DFT results

amorphous SiO2 with 4.1 OH per nm², reaction BuPO3H2 → O2P(OH)Bu* + H* (by O-H scission, opening one of the surface's Si-O bonds; BuPO3H2 = butylphosphonic acid), 1.45 nm² cell
functional: HSE06-D3(BJ)//r²SCAN+rVV10
remark: r2SCAN+rVV10 missed its lab check on barriers; an unconfirmed saddle; one patch of a glass that a learned potential made; the slab has a lower form
activation barrier (from the adsorbed state): 0.46 eV
transition-state energy (relative to the separated reactants): -1.24 eV

the reaction Mo(PF3)6(g) + 2 SiH2I2(g) → MoSi2(s) + 6 PF3(g) + 4 HI(g)
functional: ωB97M(2) with measured sublimation enthalpies and rev-vdW-DF2's formation energy of the solid
remark: the same calculation in ωB97M-V missed its lab check
reaction enthalpy at 298 K: 3.83 eV

a-InGaZnO (In:Ga:Zn = 3:1:2), Ga atom (bonded to 4 O; 3.03 Å from the defect) at interstitial H (charge -1; as a hydroxyl; nearest metals Zn at 2.4 Å, Zn at 2.4 Å, In at 2.6 Å, In at 2.7 Å and In at 2.9 Å)
functional: LAK on r²SCAN geometries
remark: such values missed their lab check; a learned potential made the glass; the structure isn't a minimum in HSE06; it may ionize in a larger cell; metals trap two of the electrons, and in HSE06 such forms are almost never as stable as charge +1; includes a lasting rearrangement of the glass; the sign means little, as η is near 1
quadrupole coupling C_Q of ⁷¹Ga: -11.4 MHz

removal of one bromine atom from an isolated TiClBr₃ molecule to leave TiClBr₂
functional: CCSD(T)//ωB97X-D3(BJ)
remark: not checked against measurements; some of this molecule's thresholds have a large triples correction
bond dissociation energy at 0 K: 3.33 eV

Ru-site S at the commensurate RuAl(110)/TaN(0001) heterointerface, with TaN in the WC structure type and Ta-terminated, most open Ru site substituted (one solute per 1.51 nm²), 6:10 commensurate cells, misorientation 24.7°, TaN strains 1.6% and -0.5%
functional: r²SCAN
remark: not checked against measurements; an idealized interface, with no sites tried inside the TaN; the solute relaxes over 1 Å off that site
segregation energy from a substitutional site in bulk RuAl (negative if bound): -1.39 eV

SiBrI3 adsorbed on Si-terminated C54-TiSi2(111)
functional: detailed balance with unit sticking on r²SCAN+rVV10//rev-vdW-DF2
remark: the same calculation in rev-vdW-DF2 missed its lab check on binding energies
log10 of the desorption rate constant in s⁻¹ (200 °C): 10.6
log10 of the desorption rate constant in s⁻¹ (300 °C): 11.7
log10 of the desorption rate constant in s⁻¹ (400 °C): 12.5

Ru_6/β-Si₃N₄(0001) (bare surface), lowest in energy among the heaped or upright isomers
functional: r²SCAN+rVV10
remark: the surface is metastable, as it has a lower form
shortest Ru-Ru distance within the cluster: 2.21 Å
shortest distance to a surface N atom: 1.94 Å
net Bader charge on the cluster: 0.53 e
net Hirshfeld spin moment on the cluster: 4.0 μB
adhesion energy against the free cluster frozen in this shape (positive if bound): 17.09 eV

Ni₂Al₃(101̄0) surface (space group P3̄m1, trigonal), outer planes as cut: AlNi/AlNi/Al/AlNi at depths of 0.0/1.2/2.3/3.5 Å, axes: 4.0 × 4.0 × 4.9 Å
functional: r²SCAN+rVV10//rev-vdW-DF2
remark: not checked against measurements
surface energy (at mid-range chemical potentials): 2.5 J/m2